When AsTe in Fm-3m is calculated with PET-MAD, in a cluster expansion on structures that the potential relaxed and DFT didn't (remark: from a poor fit and not scaled to DFT), the proportion of anti-site defects at 1000 K (MLIP-based CE, DFT-scaled) is 50 % and the chemical ordering energy from a cluster expansion fitted to a machine-learning potential and rescaled to DFT is -9 meV per atom.
We ran PET-MAD scaled to r2SCAN+rVV10, in a cluster expansion on structures that the potential relaxed and DFT didn't on rock-salt PbTe (pair: Pb Te) and found that its proportion of anti-site defects at 1000 K (MLIP-based CE, DFT-scaled) is 0.0 % and its chemical ordering energy from a cluster expansion fitted to a machine-learning potential and rescaled to DFT is 368 meV per atom.